crystal & symmetry & functional & result \\
\hline
AsSe5Y6 & C2/m, No. 12 & r2SCAN & field gradient Vzz (As) 0.34 ×10²¹ V/m²; field gradient's asymmetry (As) 0.22; quadrupole coupling size (As) 2.54 MHz; highest NQR line (As) 1.28 MHz \\
Cu6Al & R-3 & r2SCAN & electrons per atom (filled shells, Cu 3d) 9.8; band centre from the Fermi level (filled shells, Cu 3d) -3.15 eV; electrons per atom (filled shells, Al 3p) 2.8; band centre from the Fermi level (filled shells, Al 3p) -4.34 eV \\
Al2SSi & I-42d, No. 122 & r2SCAN & bulk over shear modulus 1.86; longitudinal sound speed 7.49 km/s; transverse sound speed 4.19 km/s; mean sound speed 4.66 km/s; Debye temperature 498 K; minimum lattice thermal conductivity 1.1 W/(m K) \\
CoCrV & P4/nmm, No. 129 & r2SCAN & permittivity at 633 nm (ε1) 12; permittivity at 633 nm (ε2) 34 \\
AuGeSc & P-6m2, No. 187 & r2SCAN & states at Fermi level with spin-orbit coupling 0.16 per eV per atom \\
N3V32 & P2/m, No. 10 & r2SCAN & energy of formation -0.29 eV per atom \\
Ca2LaZn3 & P4/mmm, No. 123 & r2SCAN & bulk modulus 39 GPa \\
Al2CPdTa3 & Fd-3m, No. 227 & r2SCAN & theoretical band gap with spin-orbit coupling 0.00 eV \\